Calculated properties

We ran DD-RSH-CAM on the platinum interstitial in beta-N₄Si₃ and found that its nearest-neighbour Pt–N distance, charge state +2 is 2.40 Å, its nearest-neighbour Pt–N distance, charge state +1 is 2.37 Å, its nearest-neighbour Pt–N distance, charge state 0 is 2.37 Å and its nearest-neighbour Pt–Si distance, charge state -2 is 2.47 Å.
When the gas-phase dissociation Ir(Me-amd)(C2H4) → Ir(Me-amd) + C2H4 (Me-amd: N,N'-dimethylacetamidinato) is calculated with ωB97M-V//ωB97X-D3(BJ) (remark: not checked against measurements), the dissociation energy at 0 K is 2.57 eV.